DFT results

clean (2×1)-reconstructed Si₀.₇₅Ge₀.₂₅(001) under −1.0% epitaxial strain, matched to Si, reaction C (adatom) + Si (top layer) → C (top layer) + Si (adatom) (an adatom's exchange into the top layer), in-plane supercell area 2.36 nm² by transition-state theory on RPBE//r2SCAN+rVV10 (remark: not checked against measurements; one random arrangement of the alloy) => log10 of the rate constant of crossing the barrier in s⁻¹ (400 °C) 6.3, log10 of the rate constant of crossing the barrier in s⁻¹ (600 °C) 7.8, log10 of the rate constant of crossing the barrier in s⁻¹ (800 °C) 8.8, log10 of the rate constant of crossing the barrier in s⁻¹ (1000 °C) 9.5
gaseous VO(OH), name: hydroxooxovanadium by r2SCAN-D4//ωB97X-D3(BJ) (remark: the singlet is spin-contaminated, so the true gap is probably about twice this) => electronic energy of the singlet relative to the triplet 0.19 eV
single H atom trapped in an O vacancy in low-density amorphous InGaZnO₄ (5.24 g cm⁻³), q = -1, H–Ga = 1.68 Å, H–Zn = 1.97 Å, nearest O at 2.55 Å from H by DFT (r2SCAN) (remark: a learned potential made the glass; this method's wavenumbers just missed their lab check) => highest harmonic wavenumber of H 1356 cm-1, Bader charge of H -0.48 e
gas-phase reaction Re(CO)5 → Re(CO)4 + CO by r2SCAN-D4//PBE0-D3(BJ) (remark: not checked against measurements) => bond dissociation enthalpy at 298 K 221.6 kJ/mol
BF3 adsorbed on amorphous SiO2 with 4.1 Si-CH3 per nm², coverage 0.69 per nm², reacted: split into BCH3F2 (with CH3 from the surface, unbound) and F (on Si), 1 B-F bond opened by ωB97M-V//r2SCAN+rVV10 (remark: not checked against measurements; one small patch, and a learned potential made the glass; other products may be lower) => reactive adsorption energy from the gas (negative if exothermic) -0.85 eV
unsupported (101) nanosheet comprising 8 cationic layers of orthorhombic Pca21-ZrO₂, polar along c, F⁻ addition (positive face) paired with O-to-F exchange (negative face), 2 of each per cell, in-plane area 37 Å² by r2SCAN+rVV10 (remark: not checked against measurements) => mean bond length in cation layer 7 (counted from the polarization's positive face) 2.133 Å, mean bond length in cation layer 8 (counted from the polarization's positive face) 2.067 Å
N1 Ti1 in Fm3̄m, constant hydrostatic P = −2 GPa, (110)[11̄0] shear, other σij relaxed, stress and strain referenced to the state under P alone by DFT (r2SCAN) => stiffness of the softest long-wavelength acoustic wave (at 10.5% shear strain) 126.7 GPa
H₂ adsorbed on the Al/Ni-terminated NiAl(110) surface by rev-vdW-DF2 (remark: this method missed its lab check) => adsorption energy (negative if bound) -0.04 eV
Co(CO)₂ adsorbed on the Co/Si-terminated CoSi(100) surface by RPBE//rev-vdW-DF2 (remark: the same calculation in rev-vdW-DF2 missed its lab check) => formation energy (against Co(s), CH4(g), H2O(g) and H2(g)) 2.93 eV
Si2 W1 in I4/mmm, vacancy-mediated Ni diffusion, Si-site substitutional–vacancy pair, vacancy also on the Si site by PBEsol on r2SCAN geometries (remark: the same calculation in r2SCAN missed its lab check; may not be converged with the cell's size; a lower, disordered structure isn't counted) => activation energy of diffusion at a fixed vacancy concentration 0.93 eV
gas-phase dissociative ionization e⁻ + InMe2(OSiH3) → InMe(OSiH3) + CH3⁺ + 2 e⁻ by PBE0-D3(BJ)//ωB97X-D3(BJ) (remark: not checked against measurements) => thermochemical threshold energy at 0 K 12.53 eV
amorphous In-Zn mixed oxide with a molar In-to-Zn ratio of 1:1, nearest metal to an H on metal at interstitial H (charge -1) by HSE06 on r2SCAN geometries (remark: such values missed their lab check, which had only other elements; a learned potential made the glass; some sites include a lasting rearrangement of the glass; most sites probably have a lower form) => size of the quadrupole coupling C_Q of ¹¹⁵In (mean over 6 sites where that is In) 278 MHz, size of the quadrupole coupling C_Q of ¹¹⁵In (lowest of 6 sites where that is In) 154 MHz, size of the quadrupole coupling C_Q of ¹¹⁵In (highest of 6 sites where that is In) 435 MHz, scatter (1σ) of the size of the quadrupole coupling C_Q of ¹¹⁵In (over 6 sites where that is In) 113 MHz